With SOGGA, we obtain for V3Co4Si (space group Pmmm) a magnetic moment of 0.81 μB per atom.
Calculations on VCu7Ge2 (vanadium copper germanide) (space group I4/mmm) with PBEsol yield a magnetic moment of 0.27 μB per atom.
With PBEsol, we obtain for Ag2TlFeS4 (silver thallium iron sulfide) (space group I-4) (keeping the Ag2TlInS4 lattice) a magnetic moment of 0.50 μB per atom.
With LDA, we obtain for the Co-Pd-Pt compound Co2Pd2Pt (space group I4mm) a magnetic moment of 0.83 μB per atom.
With r2SCAN+D3(BJ), we obtain for NaCoCl3 (space group Cmc21) a magnetic moment of 0.60 μB per atom.
Calculations on L12 Ni3Ge (space group Pm-3m) (keeping the Mn3Ge lattice) with LDA yield a magnetic moment of 0.00 μB per atom.
Calculations on the U-Pb compound UPb (space group Pm-3m) with WC yield a magnetic moment of 1.63 μB per atom.
Calculations on Rb2CrCl2Br2 (space group I4/mmm) with PBEsol yield a magnetic moment of 0.57 μB per atom.